First-principles data

| crystal | system | method | remark | Re 6s character of the vertically ionized orbital [%] | Re 5d character of the vertically ionized orbital [%] | rms radius of the hole orbital for vertical ionization [Å] |
|---|---|---|---|---|---|---|
| gaseous ReCl | name: rhenium monochloride | ωB97M-V//ωB97X-D3(BJ) | a ground state's spin is unsure | 73 | 25 | 1.7 |
| gaseous Re(NH2) | name: amidorhenium | ωB97M-V//ωB97X-D3(BJ) | - | 76 | 22 | 1.8 |